{"compound": "low-density amorphous InGaZnO4 (5.53 g/cm³)", "system": "Ga atom (neighbours O at 1.83, 1.84, 1.86 and 1.90 Å; nearest metal Zn at 3.02 Å; 4.4 Å from the defect) at an O vacancy (charge +1; the missing O was bonded to 2 Ga and 2 Zn; nearest metals Zn at 1.8 Å, Ga at 2.1 Å, Ga at 2.4 Å, Zn at 2.6 Å and Ga at 3.1 Å)", "method": "r²SCAN", "remark": "a learned potential made the glass; this form is never the stable one in HSE06", "s-channel spin population in the atom's projector augmented-wave sphere [electrons]": 0.002, "p-orbital spin population in the atom's PAW sphere [electrons]": 0.003, "l = 2 spin population in the atom's PAW augmentation sphere [electrons]": 0.002}